Relaxed structures from a DFT study of the reaction Si-H* + Mn(iPr-amd)2 → Si-Mn(iPr-amd)* + HiPr-amd (ligand exchange on a hydrogen-ended surface; iPr-amd = N,N'-diisopropylacetamidinato) on Si(100)-(2×1), with one H on each dimer atom

They can include metastable forms and reference structures, such as a clean host or a free molecule. Learned potentials proposed many of the starting structures, and made any amorphous part.

A slab (C8H40MnN2Si56, net moment 5 μB), relaxed in r2SCAN+rVV10 with the first 32 atoms held:
107
Lattice="10.8715 0 0 0 10.8715 0 0 0 32.5" pbc="T T F"
H 0.806 0.806 6.006
H 6.239 0.804 6
H 1.912 1.912 6.006
H 7.35 1.914 6
H 3.524 3.524 6.006
H 8.957 3.522 6
H 4.63 4.63 6.006
H 10.068 4.632 6
H 0.804 6.239 6
H 6.242 6.242 6.006
H 7.348 7.348 6.006
H 1.914 7.35 6
H 3.522 8.957 6
H 8.959 8.959 6.006
H 4.632 10.068 6
H 10.066 10.066 6.006
Si 0 0 6.928
Si 5.436 0 6.928
Si 2.718 2.718 6.928
Si 8.154 2.718 6.928
Si 0 5.436 6.928
Si 5.436 5.436 6.928
Si 2.718 8.154 6.928
Si 8.154 8.154 6.928
Si 4.077 1.359 8.287
Si 9.513 1.359 8.287
Si 1.359 4.077 8.287
Si 6.795 4.077 8.287
Si 4.077 6.795 8.287
Si 9.513 6.795 8.287
Si 1.359 9.513 8.287
Si 6.795 9.513 8.287
Si 8.13 0.025 9.643
Si 5.459 2.696 9.643
Si 10.849 2.741 9.645
Si 8.179 5.409 9.644
Si 2.694 5.46 9.644
Si 0.023 8.132 9.642
Si 5.412 8.176 9.644
Si 2.742 10.848 9.645
Si 1.358 1.358 10.919
Si 4.076 4.077 10.917
Si 6.795 6.791 10.914
Si 9.515 9.516 10.914
Si 6.795 1.363 11.084
Si 9.514 4.076 11.089
Si 1.357 6.796 11.084
Si 4.076 9.512 11.087
Si 10.866 0.005 12.236
Si 2.716 2.72 12.232
Si 5.435 5.436 12.232
Si 8.153 8.155 12.22
Si 8.16 2.712 12.492
Si 10.87 5.442 12.489
Si 2.708 8.157 12.488
Si 5.443 10.868 12.482
Si 9.572 1.257 13.738
Si 4 1.43 13.717
Si 1.435 4.002 13.727
Si 6.723 4.155 13.724
Si 4.149 6.721 13.722
Si 9.435 6.889 13.721
Si 6.906 9.456 13.713
Si 1.266 9.59 13.731
Si 2.206 0.51 14.937
Si 0.497 2.208 14.932
Si 4.93 3.221 14.932
Si 3.228 4.928 14.945
Si 7.641 5.961 14.929
Si 5.944 7.67 14.912
Si 10.325 8.694 14.95
Si 8.614 10.408 15.05
H 2.587 0.138 16.336
H 0.139 2.583 16.336
H 5.312 2.823 16.324
H 2.858 5.301 16.346
H 8.016 5.604 16.329
H 5.571 8.055 16.311
H 10.742 8.269 16.324
Mn 7.772 10.855 17.339
H 8.014 3.328 17.367
H 7.458 7.511 17.984
H 9.475 2.94 18.285
C 8.479 3.38 18.356
H 5.74 3.294 18.55
H 8.582 4.434 18.622
H 5.119 8.283 18.659
N 7.508 1.255 18.932
C 7.745 7.564 19.038
H 8.817 7.762 19.088
N 7.238 9.927 19.096
C 7.625 2.635 19.371
C 6.252 3.291 19.514
H 7.548 6.59 19.489
C 7.247 0.225 19.737
C 5.454 8.351 19.697
C 6.951 8.658 19.739
H 6.35 4.326 19.852
H 5.624 2.754 20.227
H 5.236 7.401 20.19
H 4.872 9.134 20.186
H 8.14 2.677 20.342
H 7.27 8.693 20.79
C 7.027 0.341 21.217
H 6.067 10.771 21.49
H 7.043 1.374 21.55
H 7.799 10.659 21.754
